Simulation summary

Compound	System	Theory	Remark	Result
amorphous HfO$_2$ with 6.7×10¹⁴ OH/cm²	reaction O-H* + MoO2Cl2 → O-MoO2Cl* + HCl at a full inhibitor layer of 3-hexyne (bound by hexyne + H* → C6H11*; 2.5 per nm²), less one molecule per cell,, slab cell with a surface area of 1.19 nm²	optB88-vdW//r2SCAN+rVV10	not checked against measurements; one patch of a glass that a learned potential made	ΔE, separated reactants → adsorbed products -1.24 eV; reaction energy from the separated reactants to the separated products -0.65 eV
bare Cu(100)	reaction [C4H9S]* + HfCl4 → Cl* + [C4H9S]HfCl3 at a full inhibitor layer of butanethiol (bound by BuSH → C4H9S* + ½ H2; 5.9 per nm²), less one molecule per cell,, 1.01 nm² cell	rev-vdW-DF2//r2SCAN+rVV10	not checked against measurements; the reference layer relaxed to a lower form	ΔE, separated reactants → adsorbed products 0.00 eV; reaction energy from the separated reactants to the separated products 0.61 eV
amorphous Ta2O5 with 4.7 OH per nm², carrying the product of O-H* + Ru(cymene)(chd) → O-Ru(cymene)(chd·H)*	reaction Ru(cymene)(chd·H)* + H2 → RuH(cymene)(chd·H)* + H* (with that H on an atom that held the fragment), 1.27 nm² cell	rev-vdW-DF2//r2SCAN+rVV10	not checked against measurements; a product has no bond to the surface, and might desorb; one patch of a glass that a learned potential made; other bonds change too; the slab has a lower form	ΔE, separated reactants → adsorbed products -0.42 eV
bare Ru(10-10)	reaction Hf(NMe2)4 → Hf(NMe2)3* + NMe2* (Hf(NMe2)4 = tetrakis(dimethylamido)hafnium) at a full inhibitor layer of (dimethylamino)trimethylsilane (bound by SiMe3(NMe2) → SiC5H14N* + ½ H2; 2.2 per nm²), 0.92 nm² cell	rev-vdW-DF2//r2SCAN+rVV10	not checked against measurements; its electronic state is in doubt; r2SCAN+rVV10's magnetism here may be an artefact; the inhibitors move aside, over an unknown barrier	ΔE, separated reactants → adsorbed products 1.02 eV
hydroxylated (0001) face of hexagonal La$_2$O$_3$ at an areal OH density of 10.0 nm⁻²	reaction O-H* + HfCp(NMe2)3 → O-Hf(C5H5)(NMe2)2* + HNMe2 (HfCp(NMe2)3 = (cyclopentadienyl)tris(dimethylamido)hafnium), slab cell with a surface area of 1.20 nm²	HSE06-D3(BJ)//r2SCAN+rVV10	not checked against measurements; the slab has a lower form; the surface has many forms, and lower ones may exist	ΔE, separated reactants → adsorbed products -2.19 eV; reaction energy from the separated reactants to the separated products -2.04 eV; by-product desorption energy 0.15 eV
amorphous SiO$_2$ with 4.1×10¹⁴ OH/cm²	reaction C4H7O2* + H2 → nPrCOOH + H* at a full inhibitor layer of butanoic acid (bound by nPrCOOH + OH* → C4H7O2* + H2O; 3.4 per nm²), slab cell with a surface area of 1.45 nm²	HSE06-D3(BJ)//r2SCAN+rVV10	r2SCAN+rVV10 missed its lab check on layers' densities and losses; one patch of a glass that a learned potential made; the slab has a lower form	ΔE, separated reactants → adsorbed products 0.47 eV; reaction energy from the separated reactants to the separated products 1.32 eV; by-product desorption energy 0.85 eV
H/O/TiN(111) with a full O layer on the next-layer N sites and an H:O ratio of 1:3, H sitting on O	reaction Ru(C6H6)(chd) → Ru(C6H6)* + chd (Ru(C6H6)(chd) = (benzene)(1,3-cyclohexadiene)ruthenium), slab cell with a surface area of 0.93 nm²	RPBE//r2SCAN+rVV10	not checked against measurements	reaction energy from the separated reactants to the separated products 1.99 eV
pristine W(110)	reaction [C6H6N]* + Si2Cl6 → Cl* + [C6H6N]Si(SiCl3)Cl2* at a full inhibitor layer of aniline (bound by aniline → C6H6N* + ½ H2; 2.7 per nm²), slab cell with a surface area of 1.48 nm²	optB88-vdW//r2SCAN+rVV10	not checked against measurements	ΔE, separated reactants → adsorbed products -1.14 eV